Relaxed structures from a DFT study of interstitial C near the interface of nitrided SiO2 on the polar faces of 4H-SiC

They can include metastable forms and reference structures, such as a clean host or a free molecule. Learned potentials proposed many of the starting structures, and made any amorphous part.

A periodic cell (C84H3N13O62Si122, charge -2), relaxed in r2SCAN:
284
Lattice="11.0972 0 0 -0.4268 11.089 0 -0.4669 -0.38 26.8402" pbc="T T T"
C 7.977 0.698 0.53
C 2.015 2.056 0.707
C 6.328 6.513 0.749
C 3.275 7.283 0.686
C 0.197 7.945 0.677
C 10.119 2.937 0.788
N 4.994 1.374 0.908
C 1.204 5.055 0.852
N 8.363 8.782 0.874
N 5.394 9.561 0.853
N 2.438 10.246 0.929
N 10.532 10.967 0.885
N 7.082 3.606 0.956
N 4.182 4.281 0.96
N 9.238 5.822 0.991
Si 7.093 10.002 1.249
Si 9.718 1.131 1.304
Si 6.669 1.9 1.341
Si 5.015 7.849 1.279
Si 1.983 8.547 1.326
Si 10.034 9.285 1.292
Si 1.566 0.32 1.357
Si 3.748 2.585 1.358
Si 0.753 3.33 1.421
Si 8.764 4.134 1.425
Si 5.83 4.774 1.431
Si 2.933 5.511 1.422
Si 8.037 7.073 1.4
Si 4.128 10.754 1.356
Si -0.17 6.247 1.458
C 1.567 0.374 3.236
C 9.671 1.131 3.2
C 6.698 1.853 3.225
C 3.702 2.588 3.246
C 4.982 7.769 3.188
C 1.982 8.492 3.216
C 10.114 9.235 3.197
C 7.118 10.025 3.171
C 4.132 10.729 3.236
C 0.734 3.332 3.28
C 8.818 4.086 3.285
C 5.844 4.826 3.291
C 2.872 5.559 3.283
C -0.131 6.284 3.302
C 7.968 7.054 3.267
Si 8.825 10.484 3.841
Si 6.267 0.138 3.872
Si 3.277 0.865 3.886
Si 0.288 1.601 3.878
Si 8.393 2.352 3.883
Si 5.416 3.086 3.894
Si 2.443 3.825 3.91
Si 10.533 4.56 3.916
Si 7.544 5.326 3.92
Si 4.571 6.059 3.906
Si 1.579 6.78 3.903
Si 9.678 7.533 3.9
Si 6.688 8.294 3.859
Si 3.7 9.002 3.86
Si 0.711 9.734 3.867
C 8.824 10.477 5.738
C 6.269 0.136 5.764
C 3.282 0.869 5.768
C 0.287 1.604 5.758
C 8.395 2.352 5.766
C 5.423 3.091 5.774
C 2.437 3.83 5.784
C 10.532 4.569 5.785
C 7.543 5.323 5.793
C 4.567 6.06 5.787
C 1.575 6.781 5.782
C 9.676 7.53 5.777
C 6.683 8.28 5.76
C 3.702 9 5.758
C 0.716 9.73 5.753
Si 1.571 0.366 6.39
Si 9.673 1.112 6.383
Si 6.693 1.857 6.419
Si 3.72 2.595 6.405
Si 0.719 3.335 6.398
Si 8.819 4.082 6.407
Si 5.838 4.82 6.426
Si 2.862 5.557 6.422
Si -0.139 6.3 6.413
Si 7.967 7.048 6.42
Si 4.982 7.782 6.423
Si 1.996 8.503 6.411
Si 10.106 9.25 6.4
Si 7.118 9.996 6.408
Si 4.137 10.727 6.405
C 9.668 1.113 8.244
C 1.574 0.361 8.253
C 6.688 1.859 8.302
C 3.728 2.6 8.268
C 0.716 3.342 8.258
C 8.813 4.088 8.271
C 5.834 4.818 8.306
C 2.864 5.555 8.294
C -0.142 6.308 8.283
C 7.969 7.045 8.302
C 4.981 7.777 8.306
C 1.997 8.497 8.286
C 10.107 9.25 8.274
C 7.118 9.993 8.294
C 4.142 10.725 8.283
Si -0.148 -0.109 8.899
Si 7.974 0.63 8.941
Si 2.02 2.096 8.858
Si 10.085 2.839 8.867
Si 7.117 3.588 8.942
Si 1.148 5.085 8.905
Si 9.256 5.806 8.935
Si 8.406 8.774 8.947
Si 2.439 10.214 8.922
Si 4.976 1.358 8.956
Si 4.129 4.315 8.961
Si 6.261 6.544 8.951
Si 3.274 7.276 8.968
Si 0.288 8.029 8.952
Si 5.41 9.497 8.964
C 2.025 2.099 10.684
C 10.074 2.844 10.711
C -0.16 -0.095 10.753
C 7.974 0.638 10.829
C 7.122 3.591 10.828
C 1.145 5.094 10.765
C 9.261 5.806 10.825
C 6.267 6.54 10.837
C 8.414 8.782 10.833
C 2.441 10.199 10.777
C 4.964 1.357 10.854
C 4.129 4.309 10.862
C 3.267 7.267 10.866
C 0.279 8.031 10.851
C 5.405 9.49 10.861
Si 0.718 3.311 11.2
Si 1.575 0.382 11.338
Si 9.711 1.15 11.443
Si 8.851 4.069 11.441
Si 7.985 7.055 11.444
Si 6.676 1.863 11.459
Si 3.655 2.572 11.511
Si 5.845 4.813 11.483
Si 2.833 5.534 11.501
Si -0.128 6.296 11.486
Si 4.976 7.751 11.503
Si 1.978 8.517 11.529
Si 10.133 9.307 11.492
Si 7.118 10.003 11.472
Si 4.098 10.719 11.524
C 0.71 3.295 12.933
C 1.801 0.146 13.032
C 9.705 1.202 13.327
C 6.661 1.878 13.326
C 8.004 7.066 13.307
C 3.633 2.585 13.432
C 8.881 4.072 13.353
C 5.884 4.815 13.388
C 2.818 5.487 13.422
C -0.138 6.288 13.415
C 4.982 7.705 13.414
C 1.983 8.441 13.425
C 10.14 9.341 13.401
C 7.14 10.015 13.356
C 4.149 10.683 13.434
Si 8.39 2.369 13.914
Si 2.182 3.742 13.931
Si -0.391 4.454 13.889
Si 7.638 5.338 13.921
Si 8.851 10.574 13.95
Si 6.263 0.138 13.978
Si 5.382 3.105 13.998
Si 4.542 5.953 14.043
Si 9.691 7.618 13.961
Si 6.705 8.27 13.969
Si 3.689 8.953 13.966
Si 3.2 0.834 14.118
Si 1.567 6.71 14.087
Si 0.77 9.85 14.121
Si 0.26 1.956 14.159
C 1.373 0.611 14.493
C 0.651 3.56 15.25
O 7.897 5.463 15.547
H 6.713 8.258 15.452
O 8.435 2.212 15.566
O 3.53 8.802 15.598
O 8.636 10.747 15.597
N 6.404 0.402 15.724
O 3.8 0.95 15.715
O 4.555 5.67 15.694
N 9.515 7.751 15.687
N 5.449 3.113 15.766
N 1.62 6.662 15.886
N 0.791 9.261 15.894
Si 8.013 0.762 16.191
Si 5.179 1.468 16.324
H 0.635 3.611 16.336
Si 2.161 8.299 16.316
Si 8.941 6.323 16.437
Si 5.015 4.484 16.718
Si -0.57 8.7 16.734
O 10.259 5.409 16.791
Si 0.573 6.162 17.184
O 6.093 5.162 17.747
O 8.164 6.81 17.749
O 8.016 0.881 17.783
O 3.908 3.906 17.814
O 0.015 7.584 17.79
O 2.654 8.223 17.853
O 9.782 9.621 17.861
O 5.063 1.56 17.962
Si 6.838 6.354 18.522
O 1.132 5.559 18.626
Si 4.032 2.568 18.725
O 5.898 7.664 18.707
O 0.258 0.637 18.85
O 2.574 1.894 18.907
Si 10.006 10.433 19.22
Si 7.642 0.373 19.253
Si 2.469 8.773 19.333
O 2.016 10.324 19.263
O 6.033 10.339 19.297
Si 1.742 0.673 19.504
Si 5.516 8.851 19.733
O 8.571 10.805 19.81
O 7.411 5.824 19.94
Si 0.666 6.333 20.004
O 3.931 8.814 20.032
O 7.407 1.704 20.145
O 10.122 6.205 20.129
O 1.444 7.777 20.119
O 4.58 2.825 20.228
O -0.382 9.778 20.574
Si 8.781 5.514 20.738
O 8.9 3.884 20.851
O 1.498 0.797 21.127
O 6.233 8.465 21.13
Si 7.902 2.696 21.33
O 1.16 5.605 21.387
Si 5.103 2.608 21.728
Si 0.229 10.66 21.806
O 6.529 3.365 21.902
O 5.407 1.061 22.14
O 8.555 6.112 22.219
O 7.615 10.417 22.181
O 8.641 1.841 22.501
Si 6.61 9.204 22.494
O 10.551 0.088 22.743
O 3.976 3.11 22.763
O 1.251 9.888 22.807
Si 8.992 0.337 22.995
Si 1.271 5.765 22.98
O 5.311 9.803 23.243
O 2.325 6.908 23.429
O 7.322 8.147 23.446
Si 5.274 0.229 23.52
Si 7.713 6.594 23.483
O 1.814 4.365 23.559
O 6.378 5.691 23.659
O -0.116 6.121 23.723
O 3.718 0.207 23.883
Si 3.171 3.655 24.038
Si 2.026 10.346 24.158
O 8.652 0.023 24.569
O 4.569 7.309 24.669
O 6.15 0.86 24.752
O 4.184 4.674 24.782
Si 5.28 5.857 24.821
O 8.617 6.52 24.803
Si 2.971 7.508 24.775
O 2.554 9.043 24.93
O 1.495 0.124 25.12
O 2.638 2.522 25.065
Si 10.111 6.046 25.086
O -0.064 2.154 25.198
O 8.259 2.371 25.338
O 9.974 4.462 25.448
Si 7.605 0.861 25.501
Si 1.411 1.645 25.678
Si 9.725 2.907 25.815
O 2.518 6.686 26.107
O -0.302 7.144 26.103
O 6.116 5.871 26.195
H 0.785 4.681 26.603

A periodic cell (C84H3N13O62Si122, charge -2), relaxed in r2SCAN:
284
Lattice="11.0972 0 0 -0.4268 11.089 0 -0.4669 -0.38 26.8402" pbc="T T T"
C 7.975 0.715 0.525
C 2.012 2.071 0.704
C 6.325 6.531 0.744
C 3.273 7.299 0.679
C 0.196 7.963 0.671
C 10.117 2.953 0.783
C 1.203 5.072 0.846
N 5.392 9.579 0.847
N 4.992 1.391 0.902
N 7.08 3.623 0.949
N 8.361 8.799 0.867
N 2.437 10.263 0.923
N 10.53 10.984 0.879
N 4.18 4.298 0.954
N 9.236 5.839 0.984
Si 7.09 10.019 1.244
Si 9.716 1.148 1.299
Si 6.667 1.917 1.336
Si 5.013 7.867 1.274
Si 1.982 8.564 1.319
Si 10.032 9.302 1.285
Si 1.563 0.336 1.353
Si 3.746 2.602 1.353
Si 0.75 3.347 1.416
Si 8.761 4.151 1.418
Si 5.828 4.791 1.425
Si 2.931 5.528 1.417
Si 8.034 7.09 1.393
Si 4.126 10.771 1.351
Si -0.171 6.265 1.452
C 1.565 0.392 3.231
C 9.668 1.148 3.194
C 6.696 1.871 3.22
C 3.701 2.606 3.24
C 4.98 7.788 3.183
C 1.98 8.51 3.209
C 10.111 9.253 3.19
C 7.115 10.043 3.166
C 4.13 10.748 3.231
C 0.732 3.35 3.274
C 8.815 4.104 3.278
C 5.842 4.844 3.284
C 2.87 5.578 3.276
C -0.133 6.303 3.295
C 7.965 7.072 3.26
Si 8.822 10.501 3.835
Si 6.265 0.156 3.868
Si 3.275 0.884 3.88
Si 0.286 1.619 3.872
Si 8.391 2.37 3.877
Si 5.415 3.105 3.888
Si 2.441 3.844 3.902
Si 10.53 4.578 3.908
Si 7.542 5.344 3.914
Si 4.57 6.078 3.899
Si 1.577 6.799 3.896
Si 9.675 7.551 3.893
Si 6.686 8.313 3.854
Si 3.697 9.021 3.856
Si 0.708 9.751 3.861
C 0.712 9.749 5.746
C 8.821 10.495 5.732
C 6.266 0.155 5.761
C 3.279 0.889 5.762
C 0.285 1.623 5.75
C 8.393 2.37 5.761
C 5.423 3.112 5.766
C 2.436 3.851 5.774
C 10.529 4.589 5.775
C 7.541 5.342 5.787
C 4.567 6.081 5.779
C 1.573 6.801 5.775
C 9.671 7.549 5.767
C 6.681 8.299 5.756
C 3.698 9.02 5.755
Si 1.568 0.385 6.383
Si 9.672 1.13 6.376
Si 6.691 1.877 6.414
Si 3.72 2.617 6.396
Si 0.717 3.356 6.386
Si 8.817 4.102 6.4
Si 5.837 4.841 6.421
Si 2.863 5.578 6.411
Si -0.145 6.32 6.402
Si 7.964 7.067 6.416
Si 4.98 7.803 6.418
Si 1.991 8.523 6.407
Si 10.102 9.267 6.393
Si 7.115 10.015 6.405
Si 4.132 10.748 6.402
C 1.57 0.382 8.245
C 9.667 1.128 8.236
C 0.714 3.367 8.241
C 6.686 1.88 8.297
C 3.73 2.624 8.254
C 8.811 4.108 8.264
C 5.833 4.84 8.302
C 2.867 5.581 8.28
C -0.151 6.33 8.269
C 7.965 7.064 8.301
C 4.978 7.8 8.303
C 1.989 8.519 8.284
C 10.101 9.265 8.267
C 7.114 10.012 8.292
C 4.135 10.748 8.282
Si 2.022 2.123 8.839
Si -0.15 -0.098 8.891
Si 7.972 0.65 8.935
Si 10.083 2.856 8.854
Si 7.116 3.609 8.939
Si 1.149 5.117 8.881
Si 9.254 5.823 8.933
Si 6.256 6.567 8.949
Si 0.279 8.044 8.947
Si 8.403 8.792 8.947
Si 2.43 10.237 8.922
Si 4.973 1.383 8.952
Si 4.127 4.338 8.955
Si 3.27 7.302 8.962
Si 5.404 9.521 8.96
C -0.158 -0.103 10.744
C 2.03 2.126 10.653
C 10.076 2.854 10.695
C 1.153 5.139 10.727
C 7.974 0.657 10.821
C 7.124 3.614 10.825
C 9.258 5.819 10.828
C 6.26 6.567 10.837
C 8.408 8.797 10.84
C 2.426 10.218 10.787
C 4.962 1.383 10.851
C 4.127 4.336 10.856
C 3.262 7.3 10.863
C 0.268 8.038 10.851
C 5.397 9.517 10.858
Si 0.724 3.356 11.152
Si 1.569 0.413 11.322
Si 9.719 1.153 11.426
Si 8.862 4.076 11.442
Si 7.979 7.067 11.447
Si 6.679 1.886 11.455
Si 3.651 2.598 11.518
Si 5.843 4.837 11.477
Si 2.831 5.565 11.485
Si -0.129 6.297 11.493
Si 4.968 7.782 11.504
Si 1.958 8.536 11.516
Si 10.129 9.309 11.497
Si 7.111 10.026 11.468
Si 4.087 10.749 11.511
C 0.71 3.42 12.865
C 1.68 0.757 12.992
C 9.755 1.184 13.307
C 6.683 1.901 13.323
C 7.988 7.072 13.315
C 3.69 2.664 13.447
C 8.893 4.069 13.354
C 5.896 4.857 13.379
C 2.823 5.545 13.405
C -0.149 6.287 13.438
C 4.958 7.751 13.423
C 1.938 8.511 13.425
C 10.126 9.317 13.426
C 7.117 10.038 13.354
C 4.088 10.729 13.422
Si 0.452 1.832 13.893
Si 8.438 2.361 13.913
Si 2.2 3.786 13.889
Si -0.37 4.416 13.902
Si 7.641 5.334 13.913
Si 8.846 10.581 13.949
Si 6.239 0.175 13.97
Si 5.419 3.157 14.002
Si 4.543 5.987 14.04
Si 9.667 7.591 13.979
Si 6.691 8.292 13.973
Si 3.652 9 13.983
Si 3.212 0.913 14.125
Si 1.547 6.722 14.085
Si 0.689 9.697 14.324
C 1.473 0.33 14.489
C 0.773 3.424 15.185
O 7.874 5.418 15.547
H 6.707 8.281 15.456
O 8.461 2.2 15.562
O 3.473 8.818 15.613
O 8.627 10.73 15.598
N 6.397 0.423 15.716
O 3.807 1.05 15.722
O 4.552 5.693 15.691
N 9.488 7.685 15.714
N 5.502 3.156 15.771
N 1.619 6.63 15.895
N 0.732 9.17 16.021
Si 8.014 0.76 16.185
Si 5.204 1.52 16.324
H 0.796 3.405 16.278
Si 8.949 6.227 16.436
Si 2.153 8.243 16.366
Si 5.01 4.505 16.718
O 10.285 5.31 16.733
Si 10.46 8.586 16.824
Si 0.579 6.073 17.184
O 8.013 0.871 17.778
O 3.889 3.902 17.791
O 6.059 5.179 17.776
O 8.218 6.69 17.782
O -0.028 7.459 17.84
O 2.665 8.151 17.886
O 9.715 9.513 17.937
O 5.094 1.588 17.964
Si 6.854 6.34 18.543
O 1.138 5.487 18.636
Si 4.025 2.568 18.71
O 5.969 7.694 18.688
O 0.283 0.551 18.8
O 2.585 1.847 18.871
Si 9.994 10.399 19.242
Si 7.642 0.388 19.256
O 2.045 10.277 19.28
O 6.041 10.346 19.316
Si 2.491 8.727 19.361
Si 1.756 0.627 19.476
Si 5.547 8.846 19.737
O 9.01 -0.233 19.828
O 7.391 5.825 19.98
Si 0.663 6.293 20
O 3.963 8.766 20.038
O 7.387 1.722 20.138
O 10.12 6.179 20.139
O 1.449 7.736 20.129
O 4.546 2.838 20.221
O -0.394 9.758 20.598
Si 8.774 5.511 20.758
O 8.887 3.883 20.868
O 1.49 0.787 21.092
O 6.262 8.457 21.132
Si 7.879 2.7 21.335
O 1.155 5.574 21.391
Si 5.078 2.619 21.719
Si 0.226 10.667 21.806
O 6.505 3.373 21.896
O 5.387 1.071 22.129
O 8.563 6.121 22.236
O 7.632 10.408 22.186
O 8.612 1.84 22.504
Si 6.618 9.204 22.498
O 10.556 0.121 22.738
O 3.952 3.12 22.755
O 1.251 9.903 22.808
Si 8.993 0.345 22.997
Si 1.262 5.765 22.981
O 5.31 9.814 23.223
O 2.317 6.913 23.418
Si 5.272 0.238 23.51
Si 7.712 6.599 23.496
O 7.311 8.15 23.465
O 1.802 4.375 23.586
O 6.381 5.69 23.66
O -0.123 6.136 23.719
O 3.72 0.212 23.889
Si 3.164 3.661 24.042
Si 2.026 10.355 24.162
O 8.658 0.031 24.571
O 4.564 7.313 24.647
O 6.155 0.867 24.737
O 4.186 4.676 24.779
Si 5.276 5.863 24.815
O 8.614 6.53 24.817
Si 2.966 7.512 24.764
O 2.549 9.045 24.926
O 1.492 0.131 25.122
O 2.641 2.523 25.065
Si 10.111 6.058 25.086
O -0.065 2.163 25.194
O 8.259 2.382 25.331
O 9.977 4.473 25.443
Si 7.606 0.873 25.495
Si 1.409 1.653 25.678
Si 9.725 2.918 25.81
O 2.522 6.691 26.1
O -0.298 7.159 26.098
O 6.109 5.89 26.19
H 0.785 4.697 26.597

A periodic cell (C84H3N13O62Si122, charge -2), relaxed in r2SCAN:
284
Lattice="11.0972 0 0 -0.4268 11.089 0 -0.4669 -0.38 26.8402" pbc="T T T"
C 7.986 0.699 0.546
C 2.03 2.057 0.714
C 3.289 7.285 0.7
C 0.211 7.945 0.69
C 10.131 2.937 0.798
C 6.342 6.514 0.76
N 5.006 1.375 0.92
C 1.217 5.055 0.864
N 8.376 8.782 0.884
N 5.405 9.561 0.863
N 2.451 10.246 0.935
N 10.545 10.967 0.892
N 7.096 3.606 0.968
N 4.195 4.282 0.971
N 9.253 5.821 1.001
Si 9.732 1.131 1.317
Si 5.03 7.849 1.295
Si 1.996 8.547 1.342
Si 10.047 9.285 1.305
Si 7.104 10 1.265
Si 1.579 0.32 1.369
Si 6.68 1.901 1.361
Si 3.761 2.586 1.374
Si 0.766 3.33 1.435
Si 8.777 4.134 1.441
Si 5.844 4.774 1.447
Si 2.946 5.511 1.438
Si 8.052 7.073 1.415
Si 4.139 10.754 1.37
Si -0.156 6.247 1.477
C 1.58 0.375 3.247
C 9.685 1.131 3.209
C 6.711 1.853 3.242
C 4.998 7.768 3.199
C 1.996 8.493 3.228
C 10.128 9.235 3.207
C 7.129 10.025 3.182
C 4.143 10.731 3.247
C 3.714 2.588 3.261
C 0.749 3.329 3.292
C 8.832 4.085 3.299
C 5.859 4.825 3.305
C 2.885 5.56 3.296
C -0.116 6.283 3.318
C 7.984 7.053 3.28
Si 6.277 0.136 3.887
Si 3.288 0.865 3.903
Si 0.301 1.598 3.894
Si 8.409 2.349 3.898
Si 5.428 3.087 3.912
Si 2.455 3.826 3.927
Si 10.55 4.556 3.933
Si 7.56 5.327 3.936
Si 4.585 6.059 3.92
Si 1.594 6.783 3.923
Si 9.695 7.535 3.92
Si 6.704 8.293 3.873
Si 3.716 9.002 3.874
Si 0.725 9.734 3.883
Si 8.837 10.484 3.853
C 8.834 10.478 5.741
C 6.275 0.135 5.778
C 3.29 0.869 5.789
C 0.3 1.597 5.775
C 8.412 2.346 5.78
C 5.433 3.091 5.792
C 2.449 3.831 5.801
C 10.551 4.559 5.798
C 7.562 5.324 5.809
C 4.584 6.06 5.798
C 1.593 6.789 5.799
C 9.697 7.535 5.794
C 6.703 8.278 5.771
C 3.721 9 5.764
C 0.732 9.733 5.763
Si 1.58 0.358 6.413
Si 9.688 1.101 6.402
Si 6.708 1.854 6.425
Si 3.727 2.596 6.425
Si 0.735 3.324 6.42
Si 8.837 4.078 6.42
Si 5.856 4.824 6.437
Si 2.876 5.565 6.437
Si -0.123 6.295 6.432
Si 7.993 7.051 6.441
Si 5.002 7.783 6.433
Si 2.015 8.516 6.437
Si 10.123 9.263 6.426
Si 7.132 9.996 6.417
Si 4.142 10.722 6.423
C 1.585 0.355 8.287
C 9.684 1.099 8.274
C 6.702 1.857 8.306
C 3.733 2.598 8.297
C 0.738 3.312 8.283
C 8.825 4.076 8.278
C 5.854 4.819 8.317
C 2.881 5.561 8.306
C -0.132 6.267 8.277
C 8 7.046 8.324
C 5.003 7.773 8.312
C 2.011 8.519 8.298
C 10.131 9.272 8.286
C 7.128 9.992 8.299
C 4.14 10.724 8.312
Si -0.123 -0.122 8.941
Si 7.983 0.621 8.94
Si 4.996 1.358 8.946
Si 2.032 2.061 8.899
Si 10.093 2.828 8.872
Si 7.135 3.585 8.942
Si 1.166 5.075 8.915
Si 4.146 4.326 8.961
Si 9.285 5.795 8.958
Si 6.293 6.549 8.96
Si 3.281 7.287 8.985
Si 0.273 7.95 9.039
Si 8.44 8.779 8.973
Si 5.422 9.491 8.954
Si 2.424 10.21 8.958
C 10.08 2.815 10.72
C 1.191 4.961 10.745
C 0.954 7.593 10.736
C 7.969 0.644 10.843
C 4.992 1.357 10.841
C 2.057 2.006 10.758
C 7.125 3.571 10.835
C 9.265 5.699 10.832
C 6.351 6.525 10.849
C -0.489 8.001 10.776
C -0.137 -0.062 10.854
C 4.161 4.306 10.864
C 3.461 7.216 10.88
C 8.252 8.843 10.851
C 5.372 9.495 10.858
C 2.433 10.218 10.88
Si 0.743 3.261 11.156
Si 9.693 1.158 11.449
Si 6.687 1.872 11.448
Si 8.855 4.028 11.432
Si -0.092 6.262 11.444
Si 8.075 7.049 11.422
Si 1.579 0.351 11.509
Si 3.703 2.586 11.461
Si 5.879 4.819 11.473
Si 2.839 5.528 11.472
Si 5.087 7.727 11.504
Si 2.216 8.456 11.534
Si 9.918 9.39 11.528
Si 7.04 10.033 11.474
Si 4.122 10.732 11.472
C 0.735 3.3 12.885
C 6.68 1.89 13.327
C 8.024 7.064 13.301
C 9.713 1.182 13.363
C 3.69 2.609 13.38
C 8.904 4.049 13.363
C 5.914 4.835 13.4
C 2.837 5.499 13.428
C -0.11 6.259 13.434
C 5.004 7.729 13.44
C 2.012 8.5 13.417
C 10.092 9.359 13.441
C 7.096 10.029 13.375
C 4.137 10.721 13.376
C 1.59 0.416 13.508
Si 0.354 1.836 13.92
Si 8.402 2.374 13.939
Si 2.213 3.737 13.888
Si -0.365 4.393 13.878
Si 7.679 5.342 13.915
Si 9.706 7.589 13.919
Si 6.248 0.171 13.966
Si 3.325 0.891 14.015
Si 5.419 3.135 13.987
Si 4.562 5.97 14.047
Si 6.731 8.266 13.983
Si 3.72 8.99 13.968
Si 8.792 10.575 13.989
Si 1.58 6.734 14.059
Si 0.725 9.751 14.066
C 0.74 3.312 15.204
O 7.959 5.457 15.544
H 6.766 8.252 15.467
O 8.364 2.223 15.59
O 3.542 8.942 15.603
O 8.527 10.767 15.63
N 6.282 0.428 15.72
O 3.617 0.98 15.654
O 4.56 5.699 15.705
N 9.54 7.772 15.664
N 5.359 3.115 15.763
N 0.762 9.432 15.832
N 1.648 6.797 15.87
Si 7.899 0.789 16.21
Si 5.036 1.48 16.3
H 0.726 3.307 16.295
Si 2.159 8.438 16.286
Si 9.005 6.327 16.416
Si 5.007 4.51 16.727
O 10.366 5.445 16.731
Si -0.597 8.768 16.691
Si 0.625 6.264 17.172
O 6.123 5.173 17.725
O 8.239 6.776 17.75
O 0.04 7.686 17.745
O 7.9 0.911 17.797
O 3.915 3.956 17.849
O 2.591 8.432 17.834
O 9.777 9.687 17.829
O 4.892 1.531 17.927
Si 6.89 6.353 18.508
O 1.173 5.664 18.615
O 5.972 7.682 18.694
O 0.293 0.655 18.834
Si 3.997 2.613 18.759
O 2.517 2.013 19.006
Si 10.017 10.471 19.208
Si 7.626 0.396 19.285
O 6.036 10.347 19.345
Si 2.476 8.862 19.362
O 2.09 10.435 19.406
Si 1.728 0.75 19.583
Si 5.544 8.838 19.741
O 9.013 -0.232 19.789
O 7.442 5.814 19.929
Si 0.69 6.388 20.016
O 3.956 8.778 20.003
O 10.147 6.226 20.125
O 1.442 7.847 20.112
O 7.413 1.733 20.17
O 4.639 2.829 20.225
O -0.379 9.81 20.559
Si 8.807 5.531 20.747
O 8.93 3.901 20.88
O 6.233 8.443 21.147
O 1.404 0.872 21.184
Si 7.926 2.715 21.36
O 1.192 5.658 21.387
Si 5.133 2.622 21.744
Si 0.205 10.669 21.828
O 6.554 3.386 21.929
O 5.438 1.075 22.151
O 8.568 6.151 22.214
O 7.59 10.433 22.159
O 8.666 1.84 22.511
Si 6.605 9.208 22.503
O 10.52 0.026 22.781
O 3.985 3.118 22.753
O 1.262 9.903 22.792
Si 8.968 0.326 23.01
Si 1.288 5.785 22.99
O 5.307 9.811 23.246
O 2.337 6.927 23.442
Si 5.28 0.241 23.531
O 1.834 4.376 23.539
Si 7.73 6.615 23.492
O 7.34 8.171 23.457
O 6.396 5.711 23.662
O -0.104 6.121 23.728
O 3.718 0.228 23.858
Si 3.183 3.663 24.037
Si 2.035 10.36 24.151
O 8.614 0.002 24.572
O 4.587 7.32 24.669
O 6.141 0.869 24.77
O 4.2 4.683 24.771
Si 5.296 5.867 24.828
O 8.637 6.533 24.805
Si 2.99 7.525 24.789
O 2.577 9.062 24.92
O 1.504 0.135 25.112
O 2.644 2.534 25.06
Si 10.127 6.045 25.098
O -0.054 2.157 25.204
O 8.273 2.358 25.343
O 9.977 4.461 25.447
Si 7.599 0.86 25.525
Si 1.423 1.652 25.688
Si 9.734 2.905 25.828
O 2.537 6.702 26.115
O -0.284 7.141 26.112
O 6.126 5.873 26.203
H 0.797 4.681 26.614
